DFT results

DFT-PBEsol gives a (010)-oriented CrRh5 surface (Cmmm) (5.6 Å film) a density of states within about 0.2 eV of the Fermi level of 1.254 states/eV per atom, a spin polarisation near the Fermi level of 23.77 % and a largest spin moment on one atom of 1.024 μB.
HISS predicts that the (10-11) surface of TaCo6Ge6 (P6/mmm) (11.2 Å film) has a density of states within about 0.2 eV of the Fermi level of 0.281 states/eV per atom.
hybrid DFT (HSE06) gives a (001)-oriented MgLa3Al surface (Cmcm) (5.4 Å film) a density of states within about 0.2 eV of the Fermi level of 0.783 states/eV per atom.
DFT-PBEsol gives a (010)-oriented PtPd5 surface (C2/m) (16.5 Å film) a density of states within about 0.2 eV of the Fermi level of 2.163 states/eV per atom.
DFT-PBEsol gives a (101)-oriented SrCoZnP surface (P4/nmm) (3.5 Å film) (remark: doubtful) a density of states within about 0.2 eV of the Fermi level of 0.962 states/eV per atom.
DFT (LDA) gives V2Mo (I4/mmm) a density of states within about 0.2 eV of the Fermi level of 1.187 states/eV per atom and a mean Fermi velocity of 4.037 10⁵ m/s.
vdW-DF2 predicts that a (010)-oriented BaZn2Al5 surface (Immm) (11.0 Å film) (remark: doubtful) has a density of states within about 0.2 eV of the Fermi level of 0.421 states/eV per atom.
DFT (LDA) gives a (110)-oriented CaY2Ru surface (P4/mmm) (12.0 Å film) (remark: doubtful) a density of states within about 0.2 eV of the Fermi level of 0.951 states/eV per atom.
DFT (r2SCAN) predicts that PuRu (Pm-3m) (remark: doubtful) has a density of states within about 0.2 eV of the Fermi level of 1.470 states/eV per atom, a mean Fermi velocity of 2.662 10⁵ m/s, a spin polarisation near the Fermi level of 64.27 % and a largest spin moment on one atom of 4.926 μB.
r2SCAN+D3(BJ) gives AgS2 (Fmmm) a density of states within about 0.2 eV of the Fermi level of 0.142 states/eV per atom.
DFT (LDA) predicts that Cu2P (Fm-3m) has a density of states within about 0.2 eV of the Fermi level of 0.383 states/eV per atom and a mean Fermi velocity of 7.960 10⁵ m/s.
DFT (LDA) predicts that a (100)-oriented SrMgAg surface (Pnma) (7.7 Å film) (remark: doubtful) has a density of states within about 0.2 eV of the Fermi level of 0.612 states/eV per atom.
DFT (LDA) predicts that the (100) surface of Cu2InSn (Pmmn) (8.2 Å film) (remark: doubtful) has a density of states within about 0.2 eV of the Fermi level of 0.467 states/eV per atom.
optB88-vdW predicts that Y4Ru2Ag (R-3m) has a density of states within about 0.2 eV of the Fermi level of 0.491 states/eV per atom.
hybrid DFT (HSE06) predicts that a (110)-oriented TiAu2Al surface (Fm-3m) (11.3 Å film) has a density of states within about 0.2 eV of the Fermi level of 0.522 states/eV per atom.
PBEsol+SOC gives rutile vanadium dioxide (P42/mnm) a density of states within about 0.2 eV of the Fermi level of 0.511 states/eV per atom, a largest spin moment on one atom of 1.025 μB and a largest orbital moment on one atom, in size of 0.023 μB.
DFT-PBEsol predicts that the (010) surface of Au5Cu (Amm2) (4.3 Å film) (remark: doubtful) has a density of states within about 0.2 eV of the Fermi level of 0.285 states/eV per atom.
r2SCAN+SOC gives a (100)-oriented PdAuSn6Sb2 surface (C2) (5.8 Å film) a density of states within about 0.2 eV of the Fermi level of 0.437 states/eV per atom.
DFT-PBEsol gives a (100)-oriented Pt5Sn surface (C2/m) (8.3 Å film) a density of states within about 0.2 eV of the Fermi level of 1.036 states/eV per atom.
BEEF-vdW gives Sc5PdNi4 (P4/mmm) a density of states within about 0.2 eV of the Fermi level of 0.688 states/eV per atom.
AM05 predicts that a (0001)-oriented Mg2PtSn surface (P63/mmc) (12.6 Å film) (remark: doubtful) has a density of states within about 0.2 eV of the Fermi level of 0.292 states/eV per atom.
HISS gives CoCuInBi (Pmc21) a density of states within about 0.2 eV of the Fermi level of 0.406 states/eV per atom.
vdW-DF-C09 predicts that the (101) surface of Ir4CuAl5 (P4/mmm) (8.8 Å film) has a density of states within about 0.2 eV of the Fermi level of 0.460 states/eV per atom.
hybrid DFT (HSE06) gives a (101)-oriented RhAuIn4 surface (P4/mmm) (3.7 Å film) a density of states within about 0.2 eV of the Fermi level of 0.525 states/eV per atom.
DFT (r2SCAN) predicts that a (11-20)-oriented CoPt3Cu3 surface (R3m) (4.0 Å film) has a density of states within about 0.2 eV of the Fermi level of 0.754 states/eV per atom, a spin polarisation near the Fermi level of -42.65 % and a largest spin moment on one atom of 2.082 μB.
WC predicts that a (110)-oriented TiMoN surface (I41md) (4.4 Å film) has a density of states within about 0.2 eV of the Fermi level of 0.999 states/eV per atom.
DFT-PBEsol predicts that a slab model of the (110) surface of ScPtGaAl (about 12 Å thick (on the ordered crystal's own axes)) has a density of states within about 0.2 eV of the Fermi level of 0.529 states/eV per atom.
DFT (r2SCAN) predicts that a (010)-oriented Ag3Cu4 surface (Cm) (5.5 Å film) has a density of states within about 0.2 eV of the Fermi level of 0.377 states/eV per atom.
r2SCAN+rVV10 predicts that the (110) surface of La2YNi (P4mm) (7.4 Å film) has a density of states within about 0.2 eV of the Fermi level of 1.282 states/eV per atom.
r2SCAN+SOC gives Hf2Ti2BiSb (I4mm) a density of states within about 0.2 eV of the Fermi level of 0.599 states/eV per atom.
hybrid DFT (HSE06) gives a (11-20)-oriented IrCo4Ag3 surface (P3m1) (5.3 Å film) a density of states within about 0.2 eV of the Fermi level of 0.273 states/eV per atom, a spin polarisation near the Fermi level of -6.91 % and a largest spin moment on one atom of 2.258 μB.
DFT (LDA) predicts that a (100)-oriented Ba2Ag2CoO2Se2 surface (I4/mmm) (6.0 Å film) has a density of states within about 0.2 eV of the Fermi level of 0.439 states/eV per atom, a spin polarisation near the Fermi level of -59.60 % and a largest spin moment on one atom of 1.917 μB.